Calculated properties

We ran r2SCAN meta-GGA on Co₃Ti₂Si (space group P6₃/mmc) and found that its volume is 12.1 Å³ per atom.

We ran HSE06+D3 on HgPbCl₄ (space group I4₁/a) and found that its volume is 26.9 Å³ per atom.